Compound & Symmetry & experimental value & Theory & Remark & Formation energy per atom [eV/atom] \\
\hline
Ga$_3$In$_3$As$_2$Sb$_4$ & #8 & - & SevenNet-l3i5 (machine-learned potential) & - & -0.17 \\
LiTi3Co8Si4 & Pm-3m & - & PET-OMat-S (machine-learned potential) & - & -0.63 \\
Pt$_2$Ag$_3$ intermetallic & #139 & - & WC & doubtful: it includes the strain energy of another functional's geometry & 0.04 \\
MgZn2-type Mg$_2$Ba & - & formation enthalpy -6.4 kJ/mol, or -0.022 eV/atom (Laves phase) & DFT (LDA) & doubtful: it includes the strain energy of another functional's geometry & -0.13 \\
Au$_8$In intermetallic & #139 & - & DFT-r2SCAN & - & -0.06 \\
Ta$_2$NbSi$_2$ (tantalum niobium silicide) & #127 & - & DFT-r2SCAN & - & -0.61 \\
Ba$_3$Bi$_2$ intermetallic & #164 & - & RPA@r2SCAN & doubtful: it includes the strain energy of another functional's geometry & -1.10 \\
FeCu$_8$ intermetallic & #139 & - & DFT-PBEsol & not the ground state & 0.09 \\